| Compound | Symmetry | System | Method | Result |
|---|---|---|---|---|
| cubic HfPtNiZn intermetallic | F-43m | +1% biaxial strain parallel to (111) | r²SCAN | lowest zone-centre optic mode frequency (negative when imaginary) 99.80 1/cm |
| monoclinic SnFBr | C2/m | - | LDA | lowest zone-centre optic mode frequency (negative when imaginary) 29.71 1/cm |
| MgIrZn2 | P4/mmm | - | HISS | lowest zone-centre optic mode frequency (negative when imaginary) 127.3 1/cm |
| YBS3 | C2/m | +1.5% biaxial strain in the (001) plane | PBEsol | lowest zone-centre optic mode frequency (negative when imaginary) 107.5 1/cm |
| Y4C2SbAs | P-6m2 | - | PET-OMat-S (machine-learned potential) | lowest zone-centre optic mode frequency (negative when imaginary) 54.38 1/cm |
| trigonal yttrium copper arsenide (YCu2As2) | P-3m1 | - | HSE06 | lowest zone-centre optic mode frequency (negative when imaginary) 67.86 1/cm |
| trigonal magnesium cadmium zinc oxide (MgCdZn4O6) | P3m1 | - | PBEsol | lowest zone-centre optic mode frequency (negative when imaginary) 36.16 1/cm; average lattice thermal conductivity at 300 K 13.09 W/(m·K); basal-plane (⊥ c) lattice thermal conductivity at T = 300 K 17.05 W/(m·K); average κL at 300 K (isotopically pure) 13.96 W/(m·K) |
| cubic TiCu2Al intermetallic | Fm-3m | ε_[110] = +3%, uniaxial | r²SCAN | lowest zone-centre optic mode frequency (negative when imaginary) 130.3 1/cm |
| rhombohedral strontium lead sulfide (SrPb3S4) | R-3m | ε_[1-100] = +0.5%, uniaxial | PBEsol | lowest zone-centre optic mode frequency (negative when imaginary) 37.03 1/cm |
| rhombohedral potassium yttrium sulfide (KYS2) | R-3m | +1% biaxial strain parallel to (11-20) | WC | lowest zone-centre optic mode frequency (negative when imaginary) 101.3 1/cm |
| tetragonal YZnGa5 intermetallic | P4/mmm | - | PBEsol | lowest zone-centre optic mode frequency (negative when imaginary) 51.40 1/cm |
| orthorhombic niobium tantalum carbide (Nb2TaC3) | Immm | - | PBEsol | lowest zone-centre optic mode frequency (negative when imaginary) 138.7 1/cm; λ 0.723; 300 K electron mean free path 4.633 nm |